GaP in P63mc, growth-type intrinsic stacking fault (I1) on (0001) by r2SCAN meta-GGA -> excess volume per unit fault area, ΔV/A -0.017 Å, potential energy offset for electrons across the fault, cation-face side minus anion-face side 0.003 eV
GaAs in F-43m, (110) APB, with lateral offset from the ideal structure, compressive in-plane strain of 2% along both axes by r2SCAN meta-GGA -> excess volume per unit fault area, ΔV/A 0.046 Å
AlN in P63mc, inversion domain boundary of the type IDB* on (10-10), under 3% compressive strain along the plane's normal, counting the work against that constant stress by r2SCAN meta-GGA -> excess volume per unit fault area, ΔV/A 0.022 Å
SiC in P63mc, SSSF (3,1) on (0001), 4H stacking, Zhdanov sequence taken in the direction of the Si face, stretched by 3% along the plane normal, with the work term for that stress held constant by r2SCAN meta-GGA -> excess volume per unit fault area, ΔV/A 0.001 Å, potential energy offset for electrons across the fault, cation-face side minus anion-face side -0.003 eV
Re in P63/mmc, growth-type intrinsic stacking fault (I1) on (0001) by r2SCAN meta-GGA (remark: rough) -> excess volume per unit fault area, ΔV/A 0.00 Å
ZnS in F-43m, (111) extrinsic stacking fault by r2SCAN meta-GGA -> excess volume per unit fault area, ΔV/A 0.018 Å, potential energy offset for electrons across the fault, cation-face side minus anion-face side 0.021 eV
(111) intrinsic stacking fault in a zinc-blende In0.5Al0.5P random alloy, neglecting segregation by r2SCAN meta-GGA -> fault-normal dilatation 0.021 Å
Y in P63/mmc, I1 stacking fault on (0001) by r2SCAN meta-GGA (remark: rough) -> excess volume per unit fault area, ΔV/A 0.06 Å
AlSb in F-43m, intrinsic stacking fault on (111), with 2×10²⁰ free holes per cm³ by r2SCAN meta-GGA -> excess volume per unit fault area, ΔV/A 0.05 Å
CdTe in F-43m, four-layer ABAB-stacked (hexagonal) inclusion on (111), for the two interfaces together by r2SCAN meta-GGA -> excess volume per unit fault area, ΔV/A 0.04 Å, potential energy offset for electrons across the fault, cation-face side minus anion-face side 0.029 eV
InN in P63mc, inversion domain boundary of Holt's type on (10-10), after sliding sideways from the ideal structure by r2SCAN meta-GGA -> excess volume per unit fault area, ΔV/A 0.072 Å
CdSe in P63mc, inversion domain boundary of the type IDB* on (10-10), after sliding sideways from the ideal structure by r2SCAN meta-GGA -> excess volume per unit fault area, ΔV/A 0.106 Å
InP in F-43m, (111) coherent twin boundary, rotational twin, under 2% in-plane biaxial compression by r2SCAN meta-GGA -> excess volume per unit fault area, ΔV/A 0.005 Å, potential energy offset for electrons across the fault, cation-face side minus anion-face side 0.006 eV
Ir3Ta in Pm-3m, (111) APB, R = 1/2[1-10] by r2SCAN meta-GGA (remark: rough) -> excess volume per unit fault area, ΔV/A 0.04 Å
Ag in Fm-3m, midpoint of the 1/6[11-2](111) slip path, using a short periodic cell by r2SCAN meta-GGA (remark: rough) -> excess volume per unit fault area, ΔV/A 0.08 Å
BAs in F-43m, (111) coherent twin boundary, rotation twin by r2SCAN meta-GGA -> excess volume per unit fault area, ΔV/A 0.021 Å, potential energy offset for electrons across the fault, cation-face side minus anion-face side -0.027 eV
Cu3Au in Pm-3m, (111) coherent twin boundary, ε_⊥ = −3% (tension positive), energies as enthalpies at the resulting constant normal stress by r2SCAN meta-GGA (remark: rough) -> excess volume per unit fault area, ΔV/A 0.00 Å
Hf in P63/mmc, growth-type intrinsic stacking fault (I1) on (0001), 2% in-plane biaxial tension (strain) by r2SCAN meta-GGA (remark: rough) -> excess volume per unit fault area, ΔV/A 0.06 Å
BN in F-43m, intrinsic stacking fault (ISF) on (111), p = 2×10²⁰ cm⁻³ by r2SCAN meta-GGA -> excess volume per unit fault area, ΔV/A 0.038 Å
the intrinsic stacking fault on (111) in a random fcc Ir0.5Rh0.5 alloy, without segregation by r2SCAN meta-GGA (remark: rough) -> fault-normal dilatation -0.01 Å
Sc in P63/mmc, four-layer ABC-stacked (cubic) inclusion on (0001), for the two interfaces together by r2SCAN meta-GGA (remark: rough) -> excess volume per unit fault area, ΔV/A 0.23 Å
midpoint of the 1/6[11-2](111) slip path in a random fcc Al0.917Cu0.083 alloy, neglecting segregation by r2SCAN meta-GGA (remark: rough) -> fault-normal dilatation 0.09 Å
intrinsic stacking fault on (111) in a random diamond-cubic Si0.167Ge0.833 alloy, neglecting segregation by r2SCAN meta-GGA -> fault-normal dilatation 0.037 Å
Ir in Fm-3m, (111) extrinsic stacking fault by r2SCAN meta-GGA (remark: rough) -> excess volume per unit fault area, ΔV/A 0.01 Å